First-principles data

The reaction O-H* + MoF6 → O-MoF5* + HF at a full inhibitor layer of bis(dimethylamino)dimethylsilane (bound by SiMe2(NMe2)2 + H* → SiC4H12N* + C2H7N; 2.1 per nm²), less one molecule per cell, on a-SiO2 slab with 4.1 surface OH per nm² (1.45 nm² cell) was studied in r²SCAN+rVV10 (remark: not checked against measurements; its electronic state is in doubt; one patch of a glass that a learned potential made; the reference layer relaxed to a lower form; the slab has a lower form), where its activation barrier from the adsorbed state equals 0.93 eV. Within ωB97M-V//r²SCAN+rVV10, the reaction HfCl4 → HfCl4 (which only trades Cl with the surface, and is left with no bond to it) on Si(100)-(2×1), with one Cl on each dimer atom (1.18 nm² cell) (remark: r2SCAN+rVV10 missed its lab check on barriers) is found to have an activation barrier from the adsorbed state of 0.82 eV and a transition-state level, with the zero of energy at the separated reactants of 0.43 eV. Within HSE06-D3(BJ)//r²SCAN+rVV10, the reaction B2H6(g) → BH3* + BH3(g) (dissociative adsorption) at the two atoms of one dimer (bare Ge and bare Ge) on otherwise H-covered Si(001)-2×1 (2.36 nm² cell) (remark: r2SCAN+rVV10 missed its lab check on barriers; the products lie above the transition state; the saddle covers only part of the step) is found to have an activation energy from the adsorbed state of 0.48 eV, a ΔE‡ measured from the infinitely separated reactants of 0.06 eV and an overall reaction barrier, maximum energy rise from any state to a subsequent state, including product desorption of 0.95 eV.